r²SCAN on HSE06 geometries gives N on O's site next to N on O's site in MgO (Fm-3m) (charge +3, spin 1/2, about C2v symmetry) a spin population summed over all Mg atoms of 0.10 electrons, a spin population summed over all N atoms of 0.83 electrons and a spin population summed over all O atoms of 0.07 electrons.